First-principles data

When ZnTi3B4 (space group Pmmm) is calculated with r2SCAN meta-GGA, the crystallographic density D_x is 5.17 g cm⁻³, the energy above the convex hull of competing phases is 14 meV per atom, the E_coh per atom is 5.93 eV/atom and the DOS(E_F) is 0.18 per eV per atom.

When Ta2Ti3C4 (space group C2/m) is calculated with DFT (PBEsol), the crystallographic density D_x is 8.95 g cm⁻³, the energy above the convex hull of competing phases is 1 meV per atom and the DOS(E_F) is 0.27 per eV per atom.